First-principles data

Q: What does r2SCAN on r2SCAN+rVV10 geometries give for a C atom (in a molecule with no bond to the surface; bonded to 2 H, O and C; one of 4 alike) of intact adsorbed Si(OEt)4 on CH₃-functionalized a-SiO₂ with 4.1 Si-CH₃ sites per nm² (θ = 0.69 nm⁻²) (remark: one small patch, and a learned potential made the glass)?
A: The ground-state q_Bader(C) is 0.52 e, the C Bader charge (core-hole state, incl. hole charge) is -0.57 e, the gain in QTAIM electron population of the adsorbate due to the core hole (exaggerates the charge transfer) is 0.04 and the CLS_max − CLS_min for C 1s over like atoms (initial state) is 0.25 eV.